DFT results

rhombohedral perovskite lanthanum aluminium oxide, Al-site vacancy complexed with Hf incorporated on the Al sublattice; r²SCAN; lowest energy found at a separation of 5.36 Å relative to the nearest-neighbor pair (charge state -2) -0.25 eV; lowest energy found at a separation of 5.37 Å relative to the nearest-neighbor pair (charge state -2) -0.26 eV
tetragonal Mg2SnGeP4(101) (space group #82), a half-occupied layer of P termination above Mg, from the bulk band edges; r²SCAN; EA 3.7 eV
cubic calcium difluoride, O incorporated on the F sublattice complexed with Na incorporated on the Ca sublattice; HSE06 (remark: the host may rearrange around O_F(+2)); pairing energy ((Na_Ca–O_F)⁺² from Na_Ca⁰ + O_F⁺², energy released on pairing) 1.41 eV
hexagonal trisodium arsenide (space group #194), Ca incorporated on the Na sublattice, 4f site at (1/3, 2/3, 0.58), at the chemical potential limit minimizing the defect formation energy; r²SCAN with HSE06 band edges (remark: further charges may be stable); E_form (EF at midgap) -0.37 eV
BaNiO2 (space group Cmcm), Ni vacancy, in the growth that favours it most; r²SCAN with HSE06 band edges (remark: further charges may be stable); energy of formation for net charge -1 with the electron chemical potential at the VBM 2.19 eV; energy of formation for net charge -2 with the electron chemical potential at the VBM 2.66 eV
monoclinic magnesium metaphosphate (space group #15), Mg self-interstitial; r²SCAN with HSE06 band edges (remark: further charges may be stable); PL FWHM (300 K, hole capture, initial charge 0) 0.86 eV
cubic La3Cu3Sb4 (space group #220), Cu self-interstitial; DD-RSH-CAM; transition level ε(0/+1) measured from the VBM 0.32 eV; transition level ε(0/+1) measured down from the CBM 0.00 eV
4H-carborundum, C-site vacancy complexed with S incorporated on the C sublattice; HSE06; pairing energy (EF = Ev + Eg/2, energy released on pairing) 0.77 eV; pairing energy (n-type limit, EF = Ec, energy released on pairing) 2.30 eV; pairing energy (neutral defects, energy released on pairing) 3.13 eV
Ba3In2P4 (space group C2/c), (110) surface, ending in Ba over P; r²SCAN+rVV10; surface formation energy 0.8 J m⁻²
cubic hafnium oxysulfide (space group #198), O-site vacancy, growth conditions most conducive to defect formation; r²SCAN with HSE06 band edges (remark: further charges may be stable); energy of formation for net charge +2 with the electron chemical potential at the VBM -3.00 eV; energy of formation for net charge +1 with the electron chemical potential at the VBM -1.12 eV; energy of formation for net charge 0 with the electron chemical potential at the VBM 1.28 eV
Mg2ZnTe3 (space group Cc), Ho on Zn's site; r²SCAN+rVV10 with HSE06 band edges (remark: 4f levels left out); transition level ε(-1/+1) measured from the VBM 2.32 eV; transition level ε(-1/+1) measured down from the CBM 0.61 eV
tetragonal MgCdSi2As4 (space group #82), Mg-site vacancy; HSE06 (remark: further charges may be stable); transition level ε(-2/-1) measured from the VBM 0.65 eV; transition level ε(-2/-1) measured down from the CBM 1.23 eV